Task: estimate the DFT (PBE) result for Ge at the Sb position in rhombohedral ordered AlP0.5As0.25Sb0.25 (R3m, No. 160) (sublattice concentration 1/4) (remark: doubtful: the moment doesn't fit the electron count, so bands are partly filled on this k-mesh).
Answer: net spin magnetisation per cell 0.560 Bohr magnetons and highest spin moment of any atom 0.082 Bohr magnetons

Q: What does RPBE give for a neutral N-site vacancy (site 1 of 2) in β-Si3N4 (28-site supercell)?
A: The net spin magnetisation per cell is 1 Bohr magnetons and the highest spin moment of any atom is 0.213 Bohr magnetons.

Q: What does DFT (PBE) give for Sb substituting for Se in marcasite-type FeSe2 (Pnnm) (1 in 16) (remark: doubtful: the moment doesn't fit the electron count, so bands are partly filled on this k-mesh)?
A: The net spin magnetisation per cell is 0.817 Bohr magnetons and the highest spin moment of any atom is 0.158 Bohr magnetons.

Task: estimate the DFT (PBEsol) result for Zn at the Ga position (site 2 of 2) in tetragonal MnGa2S4 (I-4, No. 82) (doped with 10% zinc).
Answer: net spin magnetisation per cell 24 Bohr magnetons and highest spin moment of any atom 4.437 Bohr magnetons

Q: What does DFT (PBEsol) give for O at the N position (next to 4 Al) in trigonal ordered Ga0.5Al0.5N (P3m1, No. 156) (doped with 25% oxygen) (remark: doubtful: the moment doesn't fit the electron count, so bands are partly filled on this k-mesh)?
A: The net spin magnetisation per cell is 0.514 Bohr magnetons and the highest spin moment of any atom is 0.062 Bohr magnetons.

Task: estimate the hybrid DFT (HSE06) result for a neutral As vacancy (site 2 of 2) in Al4PAs3 (Amm2) (32-atom cell) (remark: doubtful).
Answer: net spin magnetisation per cell 0.000 Bohr magnetons and highest spin moment of any atom 0.000 Bohr magnetons

Q: What does DFT (PBEsol) give for S at the I position in a sheet of CdI2 (with 4.17% sulfur and +1% equibiaxial strain in the sheet plane)?
A: The net spin magnetisation per cell is 1 Bohr magnetons and the highest spin moment of any atom is 0.347 Bohr magnetons.

Task: estimate the DFT (PBEsol) result for Cd at the Al position in orthorhombic AlN (Cmc21, No. 36) (6.25% Cd doping, +3% biaxial strain in the (10-10) plane).
Answer: net spin magnetisation per cell 0.999 Bohr magnetons and highest spin moment of any atom 0.150 Bohr magnetons